First-principles data

According to r2SCAN+rVV10, cation–anion codoped Pca2₁ Hf0.5Zr0.5O2 (Ga on 6.25% of cation sites, F on 3.12% of anion sites) (no applied stress, one SQS realization with cell contents Hf15Zr15Ga2O62F2) (remark: not checked against measurements) has a Hill bulk modulus of 202 GPa and a Hill shear modulus of 103 GPa.
At the HSE06 level, polar o-ZrO2 with 12.5% of the cations replaced by Te (no applied stress, one SQS realization with cell contents Zr28Te4O64) (remark: not checked against measurements) shows a Hill bulk modulus of 184 GPa and a Hill shear modulus of 98 GPa.
At the PBEsol level, polar orthorhombic (Pca21) HfO2 with Y on 6.25% of the cation sites and F on 3.12% of the anion sites (stress-free, one quasi-random Hf30Y2O62F2 cell) (remark: not checked against measurements) shows a Hill bulk modulus of 214 GPa and a Hill shear modulus of 108 GPa.
At the PBEsol level, polar orthorhombic (Pca21) Hf0.5Zr0.5O2 with Mg on 3.12% of the cation sites, compensating vacancies on 1.56% of the O sites and uncompensated vacancies on 3.12% of the O sites (stress-free, one quasi-random Zr16Hf15MgO61 cell) (remark: not checked against measurements) shows a Hill bulk modulus of 200 GPa and a Hill shear modulus of 96 GPa.
According to LDA, Pca2₁ Hf0.5Zr0.5O2 with Y on 6.25% and Ta on 6.25% of the cation sites (no applied stress, one SQS realization with cell contents Hf14Zr14Y2Ta2O64) (remark: not checked against measurements) has a Hill bulk modulus of 228 GPa and a Hill shear modulus of 112 GPa.
At the PBEsol level, 6.25 cat% Y-doped polar orthorhombic ZrO2 (Pca21) with charge-compensating vacancies on 1.56% of the oxygen sites and dopants sequentially filling neighboring cation layers perpendicular to the c axis (Zr30Y2O63 supercell, cell shape and volume relaxed to zero stress) (remark: not checked against measurements) shows a Hill bulk modulus of 207 GPa and a Hill shear modulus of 92 GPa.
At the r2SCAN+rVV10 level, baddeleyite-type (P21/c) Hf0.5Zr0.5O2 with Ge substituting 3.12% of the cations and uncompensated vacancies on 1.56% of the O sites (no applied stress, one SQS realization with cell contents Zr16Hf15GeO63) (remark: not checked against measurements) shows a Hill bulk modulus of 169 GPa and a Hill shear modulus of 92 GPa.
At the LDA level, Pca2₁ HfO2 with La on 12.5% and W on 6.25% of the cation sites (no applied stress, one SQS realization with cell contents Hf26La4W2O64) (remark: not checked against measurements) shows a Hill bulk modulus of 201 GPa and a Hill shear modulus of 91 GPa.
At the PBEsol level, cation–anion codoped Pca2₁ ZrO2 (Ga on 3.12% of cation sites, F on 1.56% of anion sites) (no applied stress, one SQS realization with cell contents Zr31GaO63F) (remark: not checked against measurements) shows a Hill bulk modulus of 200 GPa and a Hill shear modulus of 99 GPa.
At the r2SCAN+rVV10 level, tetragonal (P42/nmc) HfO2 with La on 12.5% of the cation sites, Ti on 6.25% of the cation sites and compensating vacancies on 3.12% of the O sites (stress-free, one quasi-random Hf26La4Ti2O62 cell) (remark: not checked against measurements; the tetragonal cell is distorted, and is tetragonal only on average) shows a Hill bulk modulus of 200 GPa and a Hill shear modulus of 70 GPa.
At the PBEsol level, cation–anion codoped Pca2₁ HfO2 (Nb on 12.5% of cation sites, N on 6.25% of anion sites) (no applied stress, one SQS realization with cell contents Hf28Nb4O60N4) (remark: not checked against measurements) shows a Hill bulk modulus of 222 GPa and a Hill shear modulus of 112 GPa.
According to r2SCAN+rVV10, polar orthorhombic (Pca21) Hf0.5Zr0.5O2 with Er on 18.8% of the cation sites and compensating vacancies on 4.69% of the O sites (stress-free, one quasi-random Hf13Zr13Er6O61 cell) (remark: not checked against measurements; the polar phase is strongly distorted; a more distorted form of the stress-free polar phase is lower) has a Hill bulk modulus of 206 GPa and a Hill shear modulus of 90 GPa.
At the r2SCAN+rVV10 level, Hf0.5Zr0.5O2 (polar orthorhombic, Pca2_1) co-doped with La on 6.25% and Ge on 3.12% of cation sites, with charge-compensating vacancies on 1.56% of the O sublattice (no applied stress, one SQS realization with cell contents Zr15Hf14La2GeO63) (remark: not checked against measurements) shows a Hill bulk modulus of 202 GPa and a Hill shear modulus of 95 GPa.
At the HSE06 level, HfO2 (polar orthorhombic, Pca2_1) with Y on 6.25% of cation sites and O-site vacancies of which 1.56% of O sites are compensating and 3.12% uncompensated (no applied stress, one SQS realization with cell contents Hf30Y2O61) (remark: not checked against measurements; an electronic state is unsure) shows a Hill bulk modulus of 207 GPa and a Hill shear modulus of 106 GPa.
According to LDA, Pca2₁ HfO2 with Ga on 12.5% and Nb on 12.5% of the cation sites (no applied stress, one SQS realization with cell contents Hf24Ga4Nb4O64) (remark: not checked against measurements; uncertain, as one strain is very soft) has a Hill bulk modulus of 197 GPa and a Hill shear modulus of 100 GPa.
According to PBEsol, cation–anion codoped Pca2₁ ZrO2 (Ta on 3.12% of cation sites, N on 1.56% of anion sites) (no applied stress, one SQS realization with cell contents Zr31TaO63N) (remark: not checked against measurements) has a Hill bulk modulus of 209 GPa and a Hill shear modulus of 104 GPa.
According to PBEsol, HfO2 (polar orthorhombic, Pca2_1) co-doped with Y on 6.25% and Sc on 6.25% of cation sites, with charge-compensating vacancies on 3.12% of the O sublattice (no applied stress, one SQS realization with cell contents Hf28Y2Sc2O62) (remark: not checked against measurements) has a Hill bulk modulus of 210 GPa and a Hill shear modulus of 96 GPa.
At the r2SCAN+rVV10 level, cation–anion codoped Pca2₁ ZrO2 (Nb on 12.5% of cation sites, N on 6.25% of anion sites) (no applied stress, one SQS realization with cell contents Zr28Nb4O60N4) (remark: not checked against measurements) shows a Hill bulk modulus of 211 GPa and a Hill shear modulus of 109 GPa.
According to r2SCAN+rVV10, the tetragonal (P42/nmc) phase of Hf0.5Zr0.5O2 with cation-site Gd on 6.25% of cation sites and anion-site F on 3.12% of anion sites (no applied stress, one SQS realization with cell contents Hf15Zr15Gd2O62F2) (remark: not checked against measurements) has a Hill bulk modulus of 190 GPa and a Hill shear modulus of 59 GPa.
At the LDA level, Pca2₁ Hf0.5Zr0.5O2 with 12.5% In on cation sites, compensated by vacancies on 3.12% of O sites (no applied stress, one SQS realization with cell contents Hf14Zr14In4O62) (remark: not checked against measurements; the polar phase is strongly distorted) shows a Hill bulk modulus of 221 GPa and a Hill shear modulus of 86 GPa.
According to r2SCAN, polar orthorhombic (Pca21) HfO2 with Y on 6.25% of the cation sites and compensating vacancies on 1.56% of the O sites (stress-free, one quasi-random Hf30Y2O63 cell) (remark: not checked against measurements) has a Hill bulk modulus of 213 GPa and a Hill shear modulus of 108 GPa.
At the PBEsol level, polar orthorhombic (Pca21) ZrO2 with Ca on 6.25% of the cation sites and W on 6.25% of the cation sites (stress-free, one quasi-random Zr28Ca2W2O64 cell) (remark: not checked against measurements) shows a Hill bulk modulus of 190 GPa and a Hill shear modulus of 95 GPa.
According to r2SCAN+rVV10, HfO2 (polar orthorhombic, Pca2_1) co-doped with Y on 3.12% and Gd on 3.12% of cation sites, with charge-compensating vacancies on 1.56% of the O sublattice (no applied stress, one SQS realization with cell contents Hf30YGdO63) (remark: not checked against measurements) has a Hill bulk modulus of 218 GPa and a Hill shear modulus of 110 GPa.
According to LDA, polar orthorhombic (Pca21) HfO2 with Zr on 50% of the cation sites, with the dopants filling adjacent cation planes in turn, normal to the polar phase's b axis (stress-free, Hf16Zr16O64 cell) (remark: not checked against measurements) has a Hill bulk modulus of 232 GPa and a Hill shear modulus of 115 GPa.
At the LDA level, polar orthorhombic (Pca21) Hf0.5Zr0.5O2 with Sm on 6.25% of the cation sites and compensating vacancies on 1.56% of the O sites (stress-free, one quasi-random Hf15Zr15Sm2O63 cell) (remark: not checked against measurements) shows a Hill bulk modulus of 220 GPa and a Hill shear modulus of 104 GPa.
At the r2SCAN+rVV10 level, the monoclinic P21/c phase of Hf0.5Zr0.5O2 with 6.25 cat.% Sc, a compensating O-vacancy site fraction of 1.56% and an uncompensated one of 1.56% (no applied stress, one SQS realization with cell contents Hf15Zr15Sc2O62) (remark: not checked against measurements) shows a Hill bulk modulus of 180 GPa and a Hill shear modulus of 93 GPa.
According to LDA, polar o-HfO2 with 6.25% of the cations replaced by C (no applied stress, one SQS realization with cell contents Hf30C2O64) (remark: not checked against measurements) has a Hill bulk modulus of 220 GPa and a Hill shear modulus of 104 GPa.
At the LDA level, polar orthorhombic (Pca21) Hf0.5Zr0.5O2 with Ho on 6.25% of the cation sites and compensating vacancies on 1.56% of the O sites (stress-free, one quasi-random Hf15Zr15Ho2O63 cell) (remark: not checked against measurements) shows a Hill bulk modulus of 225 GPa and a Hill shear modulus of 105 GPa.
At the r2SCAN+rVV10 level, monoclinic (P21/c) HfO2 where Al and Gd occupy 3.12% and 3.12% of the cation sites and compensating vacancies occupy 1.56% of the O sites (no applied stress, one SQS realization with cell contents Hf30AlGdO63) (remark: not checked against measurements) shows a Hill bulk modulus of 190 GPa and a Hill shear modulus of 101 GPa.
According to LDA, Pca2₁ HfO2 with 12.5% Sm on cation sites, compensated by vacancies on 3.12% of O sites (no applied stress, one SQS realization with cell contents Hf28Sm4O62) (remark: not checked against measurements) has a Hill bulk modulus of 217 GPa and a Hill shear modulus of 92 GPa.
According to LDA, polar orthorhombic (Pca21) ZrO2 with Al on 12.5% of the cation sites and F on 6.25% of the anion sites (stress-free, one quasi-random Zr28Al4O60F4 cell) (remark: not checked against measurements; the polar phase is strongly distorted; a more distorted form of the stress-free polar phase is lower; uncertain, as one strain is very soft) has a Hill bulk modulus of 170 GPa and a Hill shear modulus of 79 GPa.
According to r2SCAN+rVV10, polar orthorhombic (Pca21) ZrO2 with Y on 6.25% of the cation sites, compensating vacancies on 1.56% of the O sites and uncompensated vacancies on 1.56% of the O sites (stress-free, one quasi-random Zr30Y2O62 cell) (remark: not checked against measurements) has a Hill bulk modulus of 204 GPa and a Hill shear modulus of 97 GPa.